First-principles data

[mBEEF] Mg8In3 [C2/m], (1 0 0) surface, 9.6 Å thick: theoretical band gap E_g = 0.00 eV
[HSE06] elpasolite Rb2NaCrF6, (1 1 0) surface, 11.9 Å thick: surface energy per unit area = 0.45 J/m²
[HSE06] Sr2AlNbO6 [Fm-3m], Ta substituting for Sr, 1 in 8: lattice parameter along the a axis = 7.778 Å, volume change per atom = 0.302 %
[SevenNet-0 (machine-learned potential)] Ni6Cu5Al [Immm]: Hill shear modulus = 54.76 GPa, Hill-averaged Young's modulus = 149.1 GPa, Poisson's ratio (Voigt–Reuss–Hill average) = 0.361, polycrystalline longitudinal sound velocity = 5.448 km s⁻¹, speed of sound (shear waves, polycrystal) = 2.539 km s⁻¹, Debye temperature derived from elastic moduli = 378.7 K
[MS-B86bl] Mn2AgAl3 [P4/mmm], (101) surface, 10.7 Å film (remark: doubtful: it includes the strain energy of another functional's geometry): surface energy per unit area = 1.58 J/m²
[HSEsol] Au3Sn4 [C2/m], (1 0 0) surface, 11.3 Å thick: work function Φ = 4.40 eV
[r2SCAN] Zr3Co2Ga4 [C2/m], (0 1 0) surface, 8.1 Å thick: surface energy per unit area = 2.00 J/m²
[HISS+SOC] ScAgTe2 [P-42_1m]: theoretical band gap E_g = 1.19 eV